Computed values

Compound & Space group & Case & Method & Result \\
\hline
orthorhombic lead zirconate titanate 50/50 & Amm2, #38 & - & SevenNet-l3i5+D3(BJ) (machine-learned potential) & lowest optical phonon at the zone centre (negative if imaginary) 18.68 cm⁻¹ \\
cubic Ag5Zn8 & I-43m, #217 & uniaxial strain ∥ [111]: +3%, transverse dimensions constant & DFT (PBEsol) & uniaxial stress, positive in tension 4.047 GPa \\
orthorhombic Ir3CuAl12 & Pmm2, #25 & pressure: 10 GPa & r2SCAN meta-GGA & longest distance from Cu to its first shell of neighbours 2.801 Å; change in volume -5.840 % \\
cubic PdCuNiSn & F-43m, #216 & pressure: 5 GPa & DFT (PBEsol) & volume 13.8 Å³ per atom \\
tetragonal CaPbTi2O6 & I-42m, #121 & - & DFT (PBE) & calculated smallest direct gap 1.868 eV \\
hexagonal LaCu3Pt2 & P6/mmm, #191 & under uniaxial strain of +0.8% in the [1-100] direction & r2SCAN meta-GGA & density of states within about 0.2 eV of the Fermi level 0.275 states/eV per atom; energy relative to the unstrained cell 0.415 meV/atom; uniaxial stress, positive in tension 1.053 GPa \\
orthorhombic Ru3Ag & Cmmm, #65 & - & DFT-LDA & density of states within about 0.2 eV of the Fermi level 1.334 states/eV per atom; mean Fermi velocity 3.563 10⁵ m/s \\
orthorhombic BaSnZr2O6 & Pmm2, #25 & (001) biaxial strain, ε = -1% & DFT (PBEsol) & calculated band gap 2.82 eV \\